Simulation summary

Hg₄Ag₂Pd₃ (Fmm2) by MACE-MPA-0 (machine-learned potential) => shear modulus (Hill average) 20.02 GPa, Young's modulus (Hill average) 55.55 GPa, highest zone-centre vibration of the computed cell 138.9 cm⁻¹, energy of mixing from Hg4Ag5 and Hg4Pd5 in the I4/mmm structure -11.41 meV/atom, Poisson's ratio (Hill average) 0.388, longitudinal speed of sound in a polycrystal 2.877 km/s
HgZnCdSSe2 (P1) by PET-OMat-S+D3(BJ) (machine-learned potential) => shear modulus (Hill average) 18.07 GPa, Young's modulus (Hill average) 48.92 GPa, energy of mixing from HgZn2SSe2 and HgCd2SSe2 in the Cm structure 0.398 meV/atom, Poisson's ratio (Hill average) 0.354, longitudinal speed of sound in a polycrystal 3.603 km/s, transverse speed of sound in a polycrystal 1.715 km/s